First-principles data

With r²SCAN, we obtain for CaTi2Au3 [P4/mmm] an average DOS within approximately ±0.2 eV of the Fermi level of 0.770 states/eV per atom, a spin polarization near the Fermi level of 15.97 % and a maximum site-projected spin moment of 0.846 μB. Calculations on ZrAu4Zn3 [P4/mmm] with r2SCAN+SOC yield an average DOS within approximately ±0.2 eV of the Fermi level of 0.467 states/eV per atom. With r2SCAN+D3(BJ)-ATM+SOC, we obtain for Cu3BS4 [I-42m] an average DOS within approximately ±0.2 eV of the Fermi level of 0.597 states/eV per atom. With MS-PBEl, we obtain for Rh2Ni2Mg3In [Fmmm] (+3% biaxial strain in the (100) plane) an average DOS within approximately ±0.2 eV of the Fermi level of 0.269 states/eV per atom, an E_strain of 14.32 meV atom⁻¹ and an average in-plane stress (σxx + σyy)/2 (tensile > 0) of 5.362 GPa.